First-principles data

amorphous InGaZnO4, O atom (bonded to 1 In, 2 Ga and 1 Zn; 2.75 Å from the defect) at interstitial H (charge -1; as H on metal; nearest metals Ga at 1.7 Å, Zn at 1.7 Å, Ga at 3.0 Å, In at 3.3 Å and Ga at 3.4 Å) by r²SCAN (remark: such values missed their lab check; a learned potential made the glass; the structure isn't a minimum in HSE06; usually not the lowest form at this charge) => electric quadrupole coupling constant C_Q of the O-17 nucleus -3.08 MHz, quadrupole asymmetry parameter η 0.50